Computed values

heavily carbon-doped InP (F-43m, 1.2×10²¹ dopant atoms/cm³ on 6.25% of the indium sites), periodic array of neutral dopants, at the undoped r2SCAN+rVV10 lattice, site symmetry 3m, no spin-orbit coupling
functional: HSE06 on r2SCAN geometries
remark: not checked against measurements; another form is close in energy, and other methods may prefer it; the valence band edge is ill-defined
doping-induced shift of the lowest level of the split valence band edge (minority spin): -0.053 eV
spectral weight of the lowest minority-spin level formed by the splitting of the top of the valence band: 55 %
shift of the second-lowest minority-spin VBM-derived level upon doping: 0.188 eV
minority-spin spectral weight of the second-lowest level of the split valence band edge: 18 %
shift on doping of the third-lowest level into which the valence band edge splits (minority spin): 1.515 eV
spectral weight of the third-lowest level into which the valence band edge splits (minority spin): 8 %

CHCO* → CH* + CO* on Co(0001)
functional: harmonic transition-state theory on r2SCAN+rVV10//rev-vdW-DF2
remark: the same calculation in rev-vdW-DF2 missed its lab check on barriers
200 °C forward rate constant, log10(k/s⁻¹): 6.5
300 °C forward rate constant, log10(k/s⁻¹): 7.7
400 °C forward rate constant, log10(k/s⁻¹): 8.5
log10 k_b (s⁻¹ per site, unit coverages) at 300 °C: 6.6

Ti3AlC(001)/monoclinic HfO2(001)/Ti3AlC(001), Hf atom (bonded to 6 O at 2.01 to 2.49 Å and 1 Al at 3.08 Å; 2.8 Å into the monoclinic HfO2(001) from the electrode's outer plane) in a stack
functional: r2SCAN ΔSCF
remark: atoms' shifts narrowly missed their lab check; one small model of the interface; the stack's own moments are left out; a final state screened by an electron from the metal, up to 1 eV under the poorly screened one; the oxide's binding energies are probably too high
ΔBE (Hf 4f, Fermi-referenced solid minus vacuum-referenced HfF4 gas): -8.53 eV

a free-standing (10-10) film of 6 cation layers cut from α (corundum, R-3c) Al2O3, indexed on a 4.8 × 4.8 × 13.0 Å cell, bare
functional: r2SCAN on r2SCAN+rVV10 geometries
remark: not checked against measurements
γ_surf (mean of both faces): 2.39 J/m²
energy relative to the bulk α (corundum, R-3c) phase: 764.9 meV per cation
absolute vacuum-level difference between the two surfaces: 0.00 eV